Simulation summary

When a free-standing (-111) film of 3 cation layers cut from monoclinic (P21/c) Hf0.5Zr0.5O2 (Hf and Zr in alternate planes, with 4 × (O replaced by 2 F) on each face per 44 Å² cell) is calculated with one-shot HSE06 on r2SCAN+rVV10 orbitals and geometries (remark: not checked against measurements), the E_surf (mean of both faces, relative to the crystal and free HF and H2O at 0 K) is -1.00 J m⁻², the relative energy ΔE with the bulk m-phase (P21/c) and isolated HF and H2O at 0 K as reference states is -455.4 meV per cation, the reaction energy relative to the bare film per O replaced by 2 F, consuming HF and releasing H2O (negative if favorable) is -1.428 eV and the Δ(E_vac − E_VBM) relative to the bare film (bulk VBM, mean of the two faces) is 2.56 eV.
When a free-standing (-111) slab of monoclinic (P21/c) ZrO2 with 4 cation layers (nothing adsorbed on either face) is calculated with PBEsol on r2SCAN+rVV10 geometries (remark: not checked against measurements), the E_surf (mean of both faces) is 1.08 J m⁻², the E − E(bulk monoclinic P21/c) is 374.4 meV per cation and the absolute value of the vacuum-level discontinuity across the film is 0.00 eV.
We ran PBEsol in Quantum ESPRESSO on r2SCAN+rVV10 geometries on a free-standing (010) film of 6 cation layers cut from antipolar orthorhombic (Pbca) HfO2 (indexed on a 10.0 × 5.2 × 5.0 Å cell, at -1.5% biaxial strain, bare) (remark: not checked against measurements) and found that its E_surf (mean of both faces, relative to the equally strained crystal) is 1.88 J m⁻².